harmonic transition-state theory on r2SCAN+rVV10//rev-vdW-DF2 predicts that the reaction SiCl* + H* → HCl* + Si* on Si-terminated tetragonal MoSi2(112) precovered with 14.5 O per nm² (1.24 nm² cell) (remark: the same calculation in rev-vdW-DF2 missed its lab check on clean surfaces' barriers; the surface itself rearranges; the layer rearranges into a higher form than its reference, and a lower one may exist; the layer has a lower arrangement that the search missed; the barrier may be too high, as the path starts above the reactants' lowest state; may include a further rebuilding of the surface) has a log10 of the forward rate constant in s⁻¹ (200 °C, per site at unit coverages) of -20.6, a log10 of the forward rate constant in s⁻¹ (300 °C, per site at unit coverages) of -14.7, a log10 of the forward rate constant in s⁻¹ (400 °C, per site at unit coverages) of -10.5 and a log10 of the backward rate constant in s⁻¹ (300 °C, per site at unit coverages) of 6.3. harmonic transition-state theory on rev-vdW-DF2 predicts that H transfer from adsorbed CpH to the Al/Rh-terminated RhAl(110) surface to form adsorbed Cp (remark: this method missed its lab check on barriers) has a log10 of the forward rate constant in s⁻¹ (200 °C) of 5.1, a log10 of the forward rate constant in s⁻¹ (300 °C) of 6.5, a log10 of the forward rate constant in s⁻¹ (400 °C) of 7.6, a log10 of the backward rate constant in s⁻¹ (300 °C, per site at unit coverages) of 4.8 and a log10 of the reaction probability per collision from the gas (300 °C) of 0.0. harmonic transition-state theory on optB88-vdW//rev-vdW-DF2 predicts that ZnF + H → Zn + HF (all species adsorbed on Ir(111)) (remark: the same calculation in rev-vdW-DF2 missed its lab check on barriers; the saddle is only one stage's, and another may be higher; DFT didn't follow the whole path) has a log10 of the forward rate constant in s⁻¹ (200 °C, per site at unit coverages) of 4.2, a log10 of the forward rate constant in s⁻¹ (300 °C, per site at unit coverages) of 5.7, a log10 of the forward rate constant in s⁻¹ (400 °C, per site at unit coverages) of 6.6 and a log10 of the backward rate constant in s⁻¹ (300 °C, per site at unit coverages) of 12.7. harmonic transition-state theory on optB88-vdW//rev-vdW-DF2 gives the reaction Mo(N(CH3)2)4* → Mo(CH3NCH2)(N(CH3)2)3* + H* on Mo(110) precovered with 11.4 O per nm² (1.75 nm² cell) (remark: the same calculation in rev-vdW-DF2 missed its lab check on clean surfaces' barriers; includes a transfer of charge that depends on the cell, and is probably overstated; an adsorbed state may be short-lived; it may split as it lands; the layer has a lower arrangement that the search missed; may be too fast, as any rise to the separated fragments isn't counted) a log10 of the forward rate constant in s⁻¹ (200 °C) of 5.4, a log10 of the forward rate constant in s⁻¹ (300 °C) of 6.4 and a log10 of the forward rate constant in s⁻¹ (400 °C) of 7.2. harmonic transition-state theory on rev-vdW-DF2 predicts that the reaction Ni(acac)* + H* → Ni* + Hacac* on Si-terminated NiSi2(111) (Hacac: acetylacetone (enol), acac: acetylacetonate) (remark: this method missed its lab check on barriers; the barrier may be far too high, as the path may not begin at the reactant's lowest pose; only an estimate, as no saddle converged) has a log10 of the forward rate constant in s⁻¹ (200 °C, per site at unit coverages) of -2.0, a log10 of the forward rate constant in s⁻¹ (300 °C, per site at unit coverages) of 1.0, a log10 of the forward rate constant in s⁻¹ (400 °C, per site at unit coverages) of 3.0 and a log10 of the backward rate constant in s⁻¹ (300 °C, per site at unit coverages) of 5.3. harmonic transition-state theory on r2SCAN+rVV10//rev-vdW-DF2 gives the formation of Hacac* and Ru(acac)* from Ru(acac)2* and H* on Ru(10-15) (Hacac: acetylacetone (enol), acac: acetylacetonate) (remark: the same calculation in rev-vdW-DF2 missed its lab check on barriers; close to its periodic image, so may depend on the cell's size) a log10 of the forward rate constant in s⁻¹ (200 °C, per site at unit coverages) of -2.1, a log10 of the forward rate constant in s⁻¹ (300 °C, per site at unit coverages) of 0.7, a log10 of the forward rate constant in s⁻¹ (400 °C, per site at unit coverages) of 2.8 and a log10 of the backward rate constant in s⁻¹ (300 °C, per site at unit coverages) of 2.5. harmonic transition-state theory on r2SCAN+rVV10//rev-vdW-DF2 gives the H-elimination step cyclo[CCCH2CHCHCHCH2CH]* → cyclo[CCCH2CHCHCCH2CH]* + H* on an Rh(111) slab (remark: the same calculation in rev-vdW-DF2 missed its lab check on barriers; the slab's lower magnetic state isn't used) a log10 of the forward rate constant in s⁻¹ (200 °C) of 8.0, a log10 of the forward rate constant in s⁻¹ (300 °C) of 8.9, a log10 of the forward rate constant in s⁻¹ (400 °C) of 9.5 and a log10 of the backward rate constant in s⁻¹ (300 °C, per site at unit coverages) of 6.8. harmonic transition-state theory on RPBE//rev-vdW-DF2 predicts that the reaction TaCpN(CO)* → TaCpN* + CO* on N-terminated ε-TaN(10-11) has a log10 of the forward rate constant in s⁻¹ (200 °C) of 6.7, a log10 of the forward rate constant in s⁻¹ (300 °C) of 7.8, a log10 of the forward rate constant in s⁻¹ (400 °C) of 8.6 and a log10 of the backward rate constant in s⁻¹ (300 °C, per site at unit coverages) of 9.8. harmonic transition-state theory on optB88-vdW//rev-vdW-DF2 predicts that the step c-[C(CH3)CH2CH2CH2CH2](ad) → c-[C(CH3)CH2CH2CH2CH](ad) + H(ad) on the Si-terminated (011) facet of PtSi (b < a < c) (remark: the same calculation in rev-vdW-DF2 missed its lab check on barriers) has a log10 of the forward rate constant in s⁻¹ (200 °C) of 1.7, a log10 of the forward rate constant in s⁻¹ (300 °C) of 3.7, a log10 of the forward rate constant in s⁻¹ (400 °C) of 5.2 and a log10 of the backward rate constant in s⁻¹ (300 °C, per site at unit coverages) of 0.9. harmonic transition-state theory on r2SCAN+rVV10//rev-vdW-DF2 gives the reaction Ni(dmap)* + H* → Ni* + Hdmap* on Ni/Si-terminated NiSi(111) (Hdmap: 1-dimethylamino-2-propanol, dmap: 1-dimethylamino-2-propoxide) (remark: the same calculation in rev-vdW-DF2 missed its lab check on barriers; the saddle is only one stage's, and another may be higher; a much lower path may exist; DFT didn't follow the whole path) a log10 of the forward rate constant in s⁻¹ (200 °C, per site at unit coverages) of -14.6, a log10 of the forward rate constant in s⁻¹ (300 °C, per site at unit coverages) of -9.7, a log10 of the forward rate constant in s⁻¹ (400 °C, per site at unit coverages) of -6.2 and a log10 of the backward rate constant in s⁻¹ (300 °C, per site at unit coverages) of 7.7. harmonic transition-state theory on RPBE//rev-vdW-DF2 predicts that decomposition of surface-bound SiCl2I2 to SiCl2I* and I* on Ru/Si-terminated CsCl-type RuSi (110) (remark: it probably has a faster way to split; the reactant is unbound in this method, so this means little) has a log10 of the forward rate constant in s⁻¹ (200 °C) of 11.3, a log10 of the forward rate constant in s⁻¹ (300 °C) of 11.7 and a log10 of the forward rate constant in s⁻¹ (400 °C) of 11.9. harmonic transition-state theory on optB88-vdW//rev-vdW-DF2 predicts that the loss of one H atom from adsorbed HCHO to the Al/Ir-terminated IrAl(110) surface, leaving HCO* and H* (remark: the same calculation in rev-vdW-DF2 missed its lab check on barriers) has a log10 of the forward rate constant in s⁻¹ (200 °C) of 8.0, a log10 of the forward rate constant in s⁻¹ (300 °C) of 8.9, a log10 of the forward rate constant in s⁻¹ (400 °C) of 9.6, a log10 of the backward rate constant in s⁻¹ (300 °C, per site at unit coverages) of 2.4 and a log10 of the reaction probability per collision from the gas (300 °C) of 0.0.